First-principles data

- SnZnAsP (Cc, #9): HSE06 + SOC undoped Seebeck coefficient (best conducting, 600 K) -463 μV/K, undoped Seebeck coefficient (best conducting, 900 K) -298 μV/K, undoped Seebeck coefficient (second, 600 K) -672 μV/K, undoped Seebeck coefficient (second, 900 K) -411 μV/K, undoped Seebeck coefficient (third, 600 K) -760 μV/K, undoped Seebeck coefficient (third, 900 K) -465 μV/K
- Zn(AsF6)F (Imma): r2SCAN rms displacement along one axis at 0 K (Zn) 0.048 Å, rms displacement along one axis at 0 K (As) 0.044 Å, rms displacement along one axis at 0 K (F) 0.071 Å